RPBE//rev-vdW-DF2 predicts that the reaction RhO(Cp)* → Rh(Cp)* + O* on Rh(211) (remark: this method puts whole depositions too far uphill; a bond is so stretched that an adsorbate may be little more than its pieces) has a reaction energy (each species adsorbed separately) of -0.22 eV.

r²SCAN+rVV10 predicts that the reaction O-SiHCl2* + H → O-SiHCl* + HCl (ligand's removal by a hydrogen atom; following O-H* + SiHCl3 → O-SiHCl2* + HCl; the grafted Si is bonded to one O of the surface) on (101)-oriented alpha-cristobalite SiO2 with a silanol number of 4.9 OH/nm2 (all single silanols) (1.63 nm² cell) (remark: not checked against measurements) has a reaction energy (from the separated reactants to the separated products) of 0.34 eV, a reaction energy (from the separated reactants to the adsorbed products, before desorption) of -0.03 eV and a desorption energy of the gaseous product of 0.37 eV.

HSE06-D3(BJ)//r²SCAN+rVV10 gives the reaction O-H* + Hf(MeCp)2Me(OMe) → O-Hf(MeCp)2Me* + MeOH (Hf(MeCp)2Me(OMe) = methoxo(methyl)bis(methylcyclopentadienyl)hafnium) at a full inhibitor layer of butylphosphonic acid (bound by BuPO3H2 + OH* → PC4H10O3* + H2O; 3.3 per nm²), less one molecule per cell, on amorphous HfO2 with 6.7 OH per nm² (1.19 nm² cell) (remark: not checked against measurements; a product has no bond to the surface, and might desorb; one patch of a glass that a learned potential made) a reaction energy (from the separated reactants to the adsorbed products) of -0.51 eV and a reaction energy (from the separated reactants to the separated products) of -0.07 eV.

r²SCAN on r²SCAN+rVV10 geometries gives the reaction Si-O + HBr → Si-Br + H-O of one molecule with one Si-O bond in porous organosilica glass (SiCOH) with Me/Si = 2/3 (simulation cell: Si27C18O45H54) (lowest found in a search over such bonds) (remark: the same calculation in r2SCAN+rVV10 missed its lab check on reaction energies; the glass is a bond-switching model) a reaction energy (from the free gas and the empty glass, negative if favourable) of -0.01 eV.

r²SCAN+rVV10//rev-vdW-DF2 gives the reaction SiH2Cl2* → SiH2Cl* + Cl* on Si-terminated CoSi2(111) precovered with 6.3 CH2CHCH2 per nm² (1.12 nm² cell) (remark: not checked against measurements; the surface itself rearranges; the layer rearranges into a higher form than its reference, and a lower one may exist; the search may have missed a lower arrangement of the layer) a reaction energy (each species adsorbed separately) of 0.86 eV.

rev-vdW-DF2 gives the dissociation of adsorbed MoOCl into adsorbed MoCl and O on Mo(321) (remark: this method puts whole depositions too far uphill) a reaction energy (each species adsorbed separately) of -0.17 eV.

optB88-vdW//r²SCAN+rVV10 gives the reaction MoCl5 → MoCl4* + Cl* at a full inhibitor layer of 2,2,6,6-tetramethyl-3,5-heptanedione (enol) (bound by Hthd → C11H19O2* + ½ H2; 1.3 per nm²), less one molecule per cell, on clean tungsten (110) surface (1.48 nm² cell) (remark: not checked against measurements; other bonds change too) a reaction energy (from the separated reactants to the adsorbed products) of -6.98 eV.

RPBE//rev-vdW-DF2 predicts that the reaction (Cp)* → cyclo[CCHCHCHCH]* + H* on Al-terminated γ-TiAl(110) (remark: not checked against measurements) has a reaction energy (each species adsorbed separately) of 0.50 eV.

r²SCAN+rVV10//rev-vdW-DF2 predicts that the reaction Co(Cp)* + H* → Co* + CpH* on Co/Si-terminated CoSi(100) (remark: this method puts whole depositions too far uphill; the energy of spin polarization is rev-vdW-DF2's; the slab's lower magnetic state isn't used) has a reaction energy (each species adsorbed separately) of 1.79 eV.

RPBE//rev-vdW-DF2 gives NH2 dissociation to NH + H on Ru(0001) with 9.8 preadsorbed NH per nm² (1.02 nm² cell) (remark: not checked against measurements; the layer rearranges into a higher form than its reference, and a lower one may exist) a reaction energy (each species adsorbed separately) of 0.26 eV.

RPBE//rev-vdW-DF2 gives dissociation of adsorbed SiH3OC(CH3)(CHC(CH3)(O)) into adsorbed SiH2OC(CH3)(CHC(CH3)(O)) and an adsorbed H atom on the (111) surface of Ir (remark: not checked against measurements; a lower, chelated state may have been missed; a pose with a barely broken bond is lower) a reaction energy (each species adsorbed separately) of -1.59 eV.

r²SCAN+rVV10//rev-vdW-DF2 predicts that Hf(HCl)(NH2)Cl3* formation from Hf(NH3)Cl4* on Hf/N-terminated HfN(100) (remark: this method puts whole depositions too far uphill; the program warned about an electronic state) has a reaction energy (each species adsorbed separately) of 1.64 eV.

optB88-vdW//rev-vdW-DF2 gives CCHCHCC(a) → CHCHC(a) + C2(a) at the Al-terminated RuAl(100) surface (remark: not checked against measurements) a reaction energy (each species adsorbed separately) of 0.49 eV.

optB88-vdW//rev-vdW-DF2 predicts that the dissociation of adsorbed CH3I into adsorbed CH3 and I on Cu(111) (remark: not checked against measurements) has a reaction energy (each species adsorbed separately) of -0.91 eV.

rev-vdW-DF2 predicts that Al(C2H5)* + H* → Al* + C2H6* on Al/Sc-terminated Al3Sc(111) (remark: this method puts whole depositions too far uphill) has a reaction energy (each species adsorbed separately) of 0.11 eV.

RPBE//rev-vdW-DF2 gives the MoBr4* + SiH3* → MoBr3* + SiH3Br* step on the (110) surface of Mo3Si with Si termination (remark: this method puts whole depositions too far uphill) a reaction energy (each species adsorbed separately) of -0.58 eV.

RPBE//rev-vdW-DF2 gives the reaction CH3OH* → CH3* + OH* on N/Ti-terminated TiN(100) (remark: not checked against measurements) a reaction energy (each species adsorbed separately) of -0.90 eV.

rev-vdW-DF2 gives NiI2* → NiI* + I* on Ni/Si-terminated NiSi(111) (remark: this method puts whole depositions too far uphill) a reaction energy (each species adsorbed separately) of -0.58 eV.

RPBE//rev-vdW-DF2 gives Al(CH3)_ads + H_ads → Al_ads + CH4_ads on aluminum-terminated Al3Ta(110) (remark: this method puts whole depositions too far uphill) a reaction energy (each species adsorbed separately) of -0.72 eV.

optB88-vdW//rev-vdW-DF2 gives the reaction Ni(PF3)* → Ni* + PF3* on Al/Ni-terminated NiAl(110) (remark: this method puts whole depositions too far uphill) a reaction energy (each species adsorbed separately) of 0.40 eV.

HSE06-D3(BJ)//r²SCAN+rVV10 predicts that the ligand transfer F* + SiCl2(CH3)2 → Cl* + SiFCl(CH3)2, which hands Cl to a top Zr atom (originally bonded to 5 F and 3 O) on fluorinated m-ZrO2(-111) with 18.0 F/nm² (1.33 nm² cell) (remark: not checked against measurements; the product has a lower form; the starting site has a lower form; the surface is metastable, as it has a lower form) has a reaction energy (from the separated reactants to the separated products) of 0.68 eV and a desorption energy of the gaseous product of 1.26 eV.

RPBE//rev-vdW-DF2 gives the reaction Ni(CH2CHCH2)(Cp)* → Ni(CH2CHCH2)* + (Cp)* on Ni-terminated δ-Ni2Si(100) (axes b < a < c) (remark: this method puts whole depositions too far uphill) a reaction energy (each species adsorbed separately) of -0.21 eV.

RPBE//rev-vdW-DF2 gives the reaction CHCCHCHCHC* → CCHCHCHC* + CH* on Ru/Si-terminated CsCl-type RuSi(110) (remark: not checked against measurements) a reaction energy (each species adsorbed separately) of 0.78 eV.

rev-vdW-DF2//r²SCAN+rVV10 predicts that the reaction Ru(tmm)(CO)3 → Ru(tmm)(CO)2* + CO (Ru(tmm)(CO)3 = tricarbonyl(trimethylenemethane)ruthenium) at a full inhibitor layer of acetic acid (bound by AcOH + OH* → C2H3O2* + H2O; 3.9 per nm²), less one molecule per cell, on amorphous Ta2O5 with 4.7 OH per nm² (1.27 nm² cell) (remark: not checked against measurements; one patch of a glass that a learned potential made; other bonds change too; the slab has a lower form) has a reaction energy (from the separated reactants to the adsorbed products) of 0.59 eV and a reaction energy (from the separated reactants to the separated products) of 0.71 eV.

ωB97M-V//r²SCAN+rVV10 gives the reaction [C4H11N]* + HfCl4 → [C4H11N]·HfCl4* at a full inhibitor layer of butylamine (bound by BuNH2 → C4H11N*; 1.7 per nm²) on a-Si3N4 with 4.3 NH2/nm² and 4.3 NH/nm² (1.16 nm² cell) (remark: not checked against measurements; its edge-sharing tetrahedra may be unusually reactive; one patch of a glass that a learned potential made; the reference layer relaxed to a lower form; the separated products may be too high; the slab has a lower form) a reaction energy (from the separated reactants to the separated products) of 0.72 eV.

rev-vdW-DF2//r²SCAN+rVV10 gives the reaction Mo(CO)5* + H2 → Mo(CO)4(H2)* + CO on OH-terminated amorphous TiO2 (4.1 groups/nm²) with Mo(CO)5* from Mo(CO)6 adsorption (CO given off as the byproduct) (1.46 nm² cell) (remark: not checked against measurements; one patch of a glass that a learned potential made) a reaction energy (from the separated reactants to the adsorbed products) of 0.80 eV, a reaction energy (from the separated reactants to the separated products) of 0.94 eV and a desorption energy of the gaseous product of 0.14 eV.

rev-vdW-DF2 gives the SiCl3N(CH3)2* → SiCl2N(CH3)2* + Cl* step on the Si-terminated IrSi(011) slab (axes b < a < c) (remark: not checked against measurements) a reaction energy (each species adsorbed separately) of -1.92 eV.

r²SCAN+rVV10//rev-vdW-DF2 predicts that N2H4* + Br* → NH2NH* + HBr* on the N-terminated ε-TaN(10-11) surface (remark: not checked against measurements) has a reaction energy (each species adsorbed separately) of 1.40 eV.

RPBE//rev-vdW-DF2 gives the reaction Ti(N(CH3)2)3(Cp)* + H* → Ti(N(CH3)2)3* + CpH* on Al-terminated Al3Ti(110) (remark: this method puts whole depositions too far uphill) a reaction energy (each species adsorbed separately) of -0.62 eV.

rev-vdW-DF2//r²SCAN+rVV10 gives the reaction AcOH → C2H4O2* (in which the surface's Si-Si bond parts; AcOH = acetic acid) on Si(100)-(2×1), with one H on each dimer atom (1.18 nm² cell) (remark: not checked against measurements) a reaction energy (from the separated reactants to the adsorbed products, with the surface annealed) of -0.58 eV.

rev-vdW-DF2//r²SCAN+rVV10 predicts that the reaction aniline → NHPh* + H* (by N-H scission) on native oxide of Co metal (wurtzite CoO(0001) model, 5.7 bridging OH groups per nm²) (1.40 nm² cell) (remark: not checked against measurements; this method nearly closes the oxide's gap) has a reaction energy (from the separated reactants to the adsorbed products) of -0.93 eV.

r²SCAN+rVV10//rev-vdW-DF2 gives SiH3OC(CH3)(CHC(CH3)(O))* → acac* + SiH3* on Ni(111) (acac: acetylacetonate) (remark: not checked against measurements; a lower, chelated state may have been missed) a reaction energy (each species adsorbed separately) of -2.34 eV.